Computed values

According to rev-vdW-DF2, an ordered monolayer of the phosphonic acid C6H7O3P (R-PO(OH)2 → RPO3H* + ½ H2, R = phenyl) on bare Pt(111) surface (remark: this kind of calculation missed its lab check; at one density or more, includes a rearrangement of the surface) has a most favourable monolayer density in terms of energy per molecule (of 3.75, 4.28 and 5) of 3.75 molecules/nm².
According to ωB97M-V/SMD//B3LYP-D4, the wet-etch step in which water, helped by H₃PO₄, breaks the Si-O bond of Si(OH)F₂-OH in aqueous solution (with 3 extra explicit water molecules and 1 M etchant, via an associative route) (remark: this method missed its lab check) has a gas-phase electronic energy component of the Gibbs free energy of activation at 25 °C of -42.5 kJ/mol, an implicit solvation term in ΔG‡ (25 °C) of 18.7 kJ/mol, a zero-point vibrational energy (ZPVE) contribution to the Gibbs energy of activation at 25 °C of 4.9 kJ/mol, a thermal enthalpy component of the free energy barrier at 25 °C of -5.5 kJ/mol and a −TΔ‡S (25 °C) of 64.3 kJ/mol.
According to BEEF-vdW on rev-vdW-DF2 geometries, an ordered monolayer of the phosphonic acid C10H6F17O3P (R-PO(OH)2 → RPO3H* + H*, R = 1H,1H,2H,2H-perfluorodecyl, H* on a surface anion) on bare (101̄0) surface of AlN (molecular coverage 2.16 nm⁻², 1 per periodic cell) (remark: this kind of calculation missed its lab check; such changes were mostly too negative; protons moved, so the layer isn't quite the equation's product) has a vacuum level shift ΔE_vac on coating, excluding band bending of 1.50 eV.
According to rev-vdW-DF2, the band of the Hf-Cl stretch of Cl bonded to Hf (one mode per cell) at the reacting site after the step HfCl4 → HfCl3* + Cl* on uncovered InP(110) (cell area 1.5 nm²) (remark: the product may have lower forms) has an ω_harm of 397 cm^-1.
According to HSE06 on r2SCAN+rVV10 geometries, polar orthorhombic (Pca21) Hf0.5Zr0.5O2 with Zn on 3.12% of the cation sites and compensating vacancies on 1.56% of the O sites (clamped to the polar phase's (001) plane at -2% biaxial strain, in its own lowest orientation, one quasi-random Zr16Hf15ZnO63 cell) (remark: not checked against measurements) has an energy of the highest filled state with respect to the polar Pca2_1 film's, with the anions as the alignment reference of -0.03 eV and an anion-aligned conduction band edge, with the polar Pca21 film's conduction band edge as zero of -0.06 eV.
At the r2SCAN on HSE06 geometries level, the Crᵢ-Zn_Si associate in Si (silicon) (charge +1, spin 3/2, about C3v symmetry, nucleus: Cr with 1 Zn at 2.45 Å and 9 Si at 2.57 to 2.87 Å, part of the defect and with the most spin) (remark: not checked against measurements; may be spin-contaminated) shows a ⁵³Cr quadrupole coupling constant of 2.28 MHz.
According to PBE0-D3(BJ) on r2SCAN+rVV10 geometries, the reaction Si-O + H2 → Si-H + H-O of one molecule with one Si-O bond in La₂Si₂O₇ in the amorphous state (for a representative 1.63 Å bond between the Si under attack (bound to 4 O) and the leaving-group O (bound to 1 Si and 2 La, at 103° and 134° to the bond)) (remark: the same calculation in r2SCAN+rVV10 missed its lab check on reaction energies; a learned potential made the glass; other bonds change too; the search is unsure in glasses with a metal) has a product-state energy with the free molecule plus empty glass as the zero of energy (negative = more stable) of 1.98 eV.
At the DD-RSH-CAM + a hydrogenic model with r2SCAN's band mass level, interstitial Li in MgZnSe2 in P-4m2 (an ordered alloy) (remark: a lower state may be missing; this method missed its lab check) shows a (+/0) charge transition level above the VBM of 3.71 eV and a (+/0) charge transition level below the CBM of 0.04 eV.